PBEsol on HSE06 geometries predicts that the tantalum-scandium pair (TaHf–ScHf) in baddeleyite-type hafnia (charge -1, spin 1/2, about C1 symmetry, nucleus: Hf with 7 O at 2.05 to 2.25 Å, 3.44 Å from the atom with the most spin) (remark: hardly checked against measurements for such a metal; the isotropic part lacks core polarization) has an A_iso(¹⁷⁷Hf) of 19.4 MHz and a ¹⁷⁷Hf anisotropic hyperfine parameter b (A∥ = a + 2b) of 0.57 MHz.

r2SCAN+rVV10 predicts that the reaction N2H4(g) + H* → N2H3* + H2(g) (exchange with a surface group; the molecule's H atom bonds to the surface group's H atom, and the rest of the molecule stays on the surface) at a surface Al atom on otherwise clean AlN(11-20) (1.07 nm² cell) (remark: its k-points omit Γ, so the gap may be too wide) has a slab HOMO energy vs. vacuum before reaction of -5.75 eV, an energy of the slab's lowest unoccupied state relative to the vacuum level before reaction of -2.32 eV, a slab HOMO energy vs. vacuum after reaction (any gas-phase product removed) of -5.37 eV and a slab LUMO energy relative to vacuum after the reaction step (any gaseous product removed) of -1.76 eV.

LAK on r2SCAN geometries predicts that an O atom (bonded to 4 Zn; 3.35 Å from the defect) at an O vacancy holding two H (charge 0; as two H on metals; the missing O was bonded to 1 In and 3 Zn; nearest metals Zn at 1.8 Å, In at 1.8 Å, Zn at 2.2 Å, Zn at 2.7 Å and In at 3.2 Å) in amorphous In-Zn-O with In:Zn = 1:2 (remark: such values missed their lab check; a learned potential made the glass) has a C_Q (e²qQ/h) of ¹⁷O of 1.54 MHz.

r2SCAN+rVV10//rev-vdW-DF2 gives SiH3SiH2SiH2 on the CH2CHCH2-modified NiSi2(111) slab (silicon termination, initial CH2CHCH2 surface density 5.2 per nm²) (1.15 nm² surface supercell) (remark: the same calculation in rev-vdW-DF2 missed its lab check on clean surfaces; the surface itself rearranges; the layer has a lower arrangement that the search missed; the search may have missed a lower arrangement of the layer) an E_f (vs. SiH4(g), H2(g)) of 0.00 eV.

HSE06 gives an N vacancy with 2 H atoms added near the interface between Al2O3 and GaN(0001) (6.2 Å inside GaN from interface 2, Al2O3/GaN on the (000-1) N face) (remark: one site in one model; not checked against measurements) a binding energy of 2 H relative to free atoms (positive = bound), in charge state +2 before and after of 3.82 eV, a binding energy of 2 H relative to free atoms (positive = bound), in charge state +1 before and after of 4.18 eV, a binding energy of 2 H relative to free atoms (positive = bound), in charge state 0 before and after of 3.84 eV, a binding energy of 2 H relative to free atoms (positive = bound), in charge state -1 before and after of 3.90 eV, a dissociation energy into 2 free H atoms, Fermi level at midgap of GaN of 4.18 eV and an E_b relative to 2 isolated H atoms (E_b > 0 if bound), E_F at the conduction band minimum of GaN of 3.90 eV.

rev-vdW-DF2//r2SCAN+rVV10 predicts that the reaction SiH4(g) → SiH3* + H* (dissociative adsorption; SiH3 goes to the In atom and H to the N atom) at two top atoms that face each other across a trough (bare In and bare N) on clean InN (10-10) (surface cell area 1.61 nm²) (remark: not checked against measurements; other bonds change too; the product isn't quite the equation's) has an E_rxn (product vs. separated reactants) of -0.87 eV.

r2SCAN+rVV10 gives a lone Cl atom on free-standing monolayer h-BN with a four-atom defect hole consisting of one B site and its three neighbouring sites (at the landing position) (remark: bonds of the sheet break open) a vertical distance from the central plane of the sheet of 1.84 angstrom, a Bader effective charge of Cl of -0.73 e, a PAW-sphere magnetic moment of Cl of 0.08 μB, a nearest-neighbour Cl(guest)–B(sheet) separation of 1.84 angstrom, a maximum displacement of the membrane atoms of 0.58 angstrom and a total spin magnetic moment of 1 μB.

RPBE//rev-vdW-DF2 gives adsorbed TaI5 reacting with adsorbed Si to give adsorbed TaI4 plus adsorbed SiI on the Si-terminated (10-12) surface of TaSi2 precovered with 11.8 Si per nm² (1.53 nm² surface supercell) (remark: an adsorbed state may be short-lived; the surface itself rearranges; the barrier may be too high, as the path starts above the reactants' lowest state) a ΔE‡ from the separately adsorbed reactants of 0.69 eV.

DD-PBE0 on HSE06 geometries predicts that the carbon-carbon pair (CN–CB) in h-boron nitride (at the measured lattice, charge -1, spin 1/2, about C2v symmetry, nucleus: C with 1 C at 1.40 Å and 2 B at 1.48 Å, part of the defect, 1.4 Å from the atom with the most spin) has a ¹³C Fermi contact term a of -27.6 MHz, an axial component b of the carbon-13 hyperfine tensor (A∥ = a + 2b) of 1.13 MHz and a Voronoi atomic spin population ρ of 0.005 electrons.

r2SCAN+rVV10//rev-vdW-DF2 predicts that SiCl3CH3 adsorbed on Si/Ti-terminated C54-TiSi2(131) (axes a < b < c) (remark: the same calculation in rev-vdW-DF2 missed its lab check) has a chemisorption or physisorption energy (negative if bound) of -1.00 eV and a ΔE_form (ref. CH4(g), SiH4(g), HCl(g), H2(g)) of -3.49 eV.

HSE06-D3(BJ) on r2SCAN+rVV10 geometries predicts that one H2O molecule on free-standing graphene with a 16-atom hole (four rings, fused as in pyrene) whose 10 rim atoms each carry one F (remark: r2SCAN+rVV10 missed its lab check on the few such cases measured) has a physical adsorption energy (negative = energetically favorable) of -0.192 eV.

r2SCAN+rVV10//rev-vdW-DF2 gives the reaction Hf(N(CH3)2)3(Cp)* → Hf(CH3NCH2)(N(CH3)2)2(Cp)* + H* on Hf/N-terminated HfN(100) (remark: the same calculation in rev-vdW-DF2 missed its lab check) an activation energy from the adsorbed reactant of 1.15 eV and a saddle-point energy with respect to the gaseous reactant of -1.85 eV.

r2SCAN gives substitutional C on an O site with added H near the amorphous SiO2/amorphous InGaZnO4 interface (in the amorphous InGaZnO4, 2.2 Å away from interface 2) (remark: one site in one model; includes a wider rearrangement of the stack; an unsure charge correction; the passivant doesn't stay bonded at the defect; not checked against measurements) a ΔE_pass relative to H2 molecules, E_F at mid-gap of a-InGaZnO4 (negative = exothermic) of -1.07 eV.

r2SCAN-D4//ωB97X-D3(BJ) predicts that an intermediate in the gas-phase ligand metathesis TiI4 + Ga(CH3)3 → Ti(CH3)I3 + Ga(CH3)2I (singlet, with both the reactant and the product bonds) (remark: not checked against measurements) has an enthalpy at 298 K with respect to the infinitely separated reactants of 10.6 kJ/mol.

HSE06 on r2SCAN geometries gives a Zn atom (bonded to 5 O; to 4 O without the defect; 2.61 Å from the defect) at interstitial H (charge +1; as a hydroxyl; nearest metals Ga at 2.5 Å, Zn at 2.6 Å, Zn at 2.8 Å, In at 2.9 Å and In at 2.9 Å) in a-InGaZnO (In:Ga:Zn = 2:3:1) (remark: such values missed their lab check; a learned potential made the glass) a C_Q(⁶⁷Zn) of 21.9 MHz.

r2SCAN ΔSCF gives an O atom (of a hydroxyl; neighbours Ga at 1.83 Å (which has 4 O), Ga at 2.04 Å (5 O); H at 0.968 Å; 0.97 Å from the defect) at an O vacancy holding two H (charge +2; as one H on metal and a hydroxyl; the missing O was bonded to 2 Ga and 1 Zn; nearest metals Ga at 1.7 Å, Ga at 1.9 Å, Zn at 2.3 Å, Zn at 2.7 Å and Ga at 3.4 Å) in amorphous Ga-Zn-O with Ga:Zn = 1:1 (remark: a learned potential made the glass; without the cell's charged background, about 0.2 eV higher per unit of positive charge) a core-electron binding energy shift ΔCEBE of O 1s from the O mean in the defect-free film of 1.94 eV.